Simulation summary

| Formula | Space group | Case | Method | E_vac − E_VBM [eV] |
|---|---|---|---|---|
| sodium lutetium selenide (NaLuSe₂) | R-3m | (11-20)-oriented surface, film thickness 4.0 Å | HSE06 | 6.21 |